First-principles data

HSE06 predicts that intermetallic Cr2Fe (Fmmm, No. 69) has a calculated energy band gap of 0.00 eV.

SCAN gives Y4Se3S (Pm-3m, No. 221) a density of states within about 0.4 eV of the Fermi energy of 0.486 states/eV per atom.

r2SCAN gives the (1 1 1) intermetallic RhPt3 surface (Pm-3m, No. 221) (film 4.5 angstroms in thickness) a surface energy γ of 1.85 J/m2.

HISS gives the Bi(Mg) defect (site 2 of 2) in magnesium mercury sulfide Mg3HgS4 (Pmn21, No. 31) (1 of 12 replaced) a calculated occupied-unoccupied gap of 1.355 eV, a total spin moment m_s of the cell of 1 μB and a maximum site-projected spin moment of 0.344 μB.

SevenNet-0 (machine-learned potential) gives La2IrAg (R-3m) (remark: without LO-TO splitting) a top zone-centre optical mode of 129 1/cm.

HISS gives the V(Ti) (q = 0) defect (next to 1 C, 2 N and 3 O) in Ti6CN2O3 (P-1, No. 2) (supercell of 36 atoms) a density of states within about 0.4 eV of the Fermi energy of 0.249 states/eV per atom.

PET-OMat-S (machine-learned potential) predicts that In substituting for Ge in GeSe2 (I-42d) (1 in 16) has a substitutional energy of -0.16 eV.

HSE06 gives In substituting for Ge in Ba2GeP2 (P21/c) (1 in 8) a calculated largest gap near E_F of 0.526 eV, a calculated occupied-unoccupied gap of 0.526 eV, a total spin moment m_s of the cell of 1 μB and a maximum site-projected spin moment of 0.088 μB.

LDA gives the lead tin sulfide Pb4SnS5 (I4/m, No. 87) (remark: doubtful: it includes the strain energy of another functional's geometry) a formation enthalpy of -0.60 eV/atom.

r2SCAN+D3(BJ) predicts that a nanosheet of platinum tantalum selenide PtTa2Se6 (C2/m, No. 12) (1-layer) (remark: doubtful) has a work function φ of 5.13 eV.

r2SCAN predicts that intermetallic Ca2RhIn3 (P63/mmc, No. 194) has a density of states within about 0.4 eV of the Fermi energy of 0.480 states/eV per atom.

mBEEF predicts that the V(Ti) (q = 0) defect in intermetallic TiRhAl5 (P4/mmm, No. 123) (28-atom supercell, elemental reference states) (remark: doubtful: it includes the strain energy of another functional's geometry) has an energy of formation of 1.41 eV.

HISS predicts that the (1 1 1) L12 Pd3Cu surface (film 11.0 angstroms in thickness) has a calculated energy band gap of 0.00 eV.

HSE06 predicts that Sr substituting for Rb (7-fold site) in Rb2LiAsO4 (P21) (1 in 8) (remark: doubtful: two programs disagree under PBEsol) has a substitutional energy of 0.13 eV.

PBEsol+D3(BJ) predicts that the V(Ag) (q = 0) defect in K2NaAg3C6N6 (P-31m, No. 162) (supercell of 36 atoms) has a total spin moment m_s of the cell of 1 μB and a maximum site-projected spin moment of 0.201 μB.

PBEsol predicts that I substituting for S (5-fold site) in CrV2S4 (P-1) (1 in 16) has a density of states within about 0.4 eV of the Fermi energy of 0.592 states/eV per atom, a total spin moment m_s of the cell of 0.074 μB and a maximum site-projected spin moment of 2.054 μB.

r2SCAN+rVV10 predicts that FeCu2Al4 (I4/mmm) has an atomic volume of 13.6 A^3/atom.

HISS gives a (001) film of ZrIn2 (about 14 Å thick, with Sn for the outermost In) a work function φ of 3.82 eV.

r2SCAN+rVV10 gives the calcium bismuth oxide CaBi2O4 (C2/m, No. 12) a formation enthalpy of -1.90 eV/atom.

HSE06 predicts that the (0 1 0) Ag2ClBr surface (Fmm2, No. 42) (film 11.8 angstroms in thickness) has a mean distance to the closest neighbouring atom of 2.598 Å, a z_max − z_min of the slab's atomic positions of 10.64 Å and a minimum interatomic distance of 2.553 Å.

r2SCAN predicts that the (11-20) surface of lead tin telluride PbSnTe2 (R-3m, No. 166) (film 4.5 angstroms in thickness) has an electron affinity χ of 3.60 eV.

PBEsol+D3 predicts that the (1 0 0) strontium hydride fluoride surface (P4/nmm, No. 129) (film 14.3 angstroms in thickness) has an ionization energy of 3.91 eV.

HSE06 gives the (1 0 0) surface of cesium thallium niobium telluride CsTl2NbTe4 (I-42m, No. 121) (film 16.4 angstroms in thickness) a calculated minimum direct band gap of 1.941 eV.

PBEsol gives Ga3AlN2As2 (Pm, No. 6) a density of states within about 0.4 eV of the Fermi energy of 0.145 states/eV per atom.

N12 predicts that the (110) surface of HfZr2Ti2N5 (I4mm) (8.9 Å film) has a calculated energy band gap of 0.00 eV.

TM predicts that the O(i) (q = 0) defect in intermetallic YCuAl2 (C2/m, No. 12) (supercell of 36 atoms) has a density of states within about 0.4 eV of the Fermi energy of 0.476 states/eV per atom.

PBEsol gives the Ni(Zn) (q = 0) defect in intermetallic NiCu6Zn (P4/mmm, No. 123) (supercell of 32 atoms) a density of states within about 0.4 eV of the Fermi energy of 0.384 states/eV per atom.

vdW-DF-cx gives Sr substituting for Na (site 2 of 2) in Na2LiScCl6 (R3) (1 in 6) a total spin moment m_s of the cell of 1 μB and a maximum site-projected spin moment of 0.397 μB.

HSE06 gives the (0 1 0) Cu2CdSiSSe3 surface (Cm, No. 8) (film 11.9 angstroms in thickness) a calculated energy band gap of 2.09 eV.

HSE06 predicts that the (001) surface of Ti2AlO5 (Cmcm) (9.7 Å film) has an ionization energy of 3.18 eV.

PBEsol gives the (11-20) surface of Sc2TeS (R3m) (5.6 Å film) a density of states within about 0.2 eV of the Fermi energy of 0.701 states/eV per atom.

PBEsol predicts that a neutral O vacancy (site 3 of 3) in BaTiO3 (C2/m) (30-atom cell) has a total spin moment m_s of the cell of 2 μB and a maximum site-projected spin moment of 0.356 μB.